[r2SCAN+rVV10] La3Bi7 (Cmmm): interband part of Im ε(ω) at a photon energy of 0.5 eV = 92, interband part of Im ε(ω) at a photon energy of 0.75 eV = 58, interband part of Im ε(ω) at a photon energy of 1 eV = 42, interband part of Im ε(ω) at a photon energy of 1.25 eV = 34, interband part of Im ε(ω) at a photon energy of 1.5 eV = 27, interband part of Im ε(ω) at a photon energy of 2 eV = 22